Rb2Cd2OSe2 (C2/m) by MACE-MPA-0 (machine-learned potential) → energy of formation -1.05 eV/atom
TaNbPd6 (P-6m2) by LDA → energy of formation -0.48 eV/atom
Zr6AlGa2N3 (C2/m) by r2SCAN+D3(BJ) → energy of formation -1.24 eV/atom
YCuBi2 (P4/nmm) by LDA (remark: doubtful: it includes the strain energy of another functional's geometry) → energy of formation -0.45 eV/atom
Y2ZrAs3 (I4/mmm) by PET-OMat-S (machine-learned potential) → energy of formation -1.39 eV/atom
Pt3ZnPb2 (Cmcm) by PBEsol → energy of formation -0.24 eV/atom
Ba2VSe4 (P21/m) by PBEsol → energy of formation -1.46 eV/atom
SrLa2P (R3m) by MACE-MPA-0 (machine-learned potential) → energy of formation -0.73 eV/atom
In5Te2SeS2 (R-3m) by rev-vdW-DF2 (remark: doubtful: it includes the strain energy of another functional's geometry) → energy of formation -0.43 eV/atom
CaPtZnAl2 (I4mm) by PBEsol → energy of formation -0.64 eV/atom
Co2AlGe2 (P-3m1) by PET-OMat-S (machine-learned potential) → energy of formation -0.30 eV/atom
Au3Zn (R-3m) by PET-MAD-S 1.6 (machine-learned potential) → energy of formation -0.08 eV/atom